When CsY2BiO6 (R-3) is calculated with r2SCAN meta-GGA, the crystallographic density Dx is 4.79 g/cm^3 and the energy of cohesion is 5.29 eV atom⁻¹.
When Tm10Zr4O23 (Amm2) is calculated with r2SCAN0, the crystallographic density Dx is 7.24 g/cm^3 and the energy above the convex hull of competing phases is 60 meV/atom.
We ran r2SCAN meta-GGA on AgZn2GaTe4 (I-42m) and found that its crystallographic density Dx is 5.74 g/cm^3, its energy above the convex hull of competing phases is 5 meV/atom and its energy of cohesion is 2.67 eV atom⁻¹.
We ran DFT (PBEsol) on Mg3Hf2N4 (R-3m) and found that its crystallographic density Dx is 7.28 g/cm^3, its energy above the convex hull of competing phases is 49 meV/atom and its total DOS at the Fermi energy is 0.14 per eV per atom.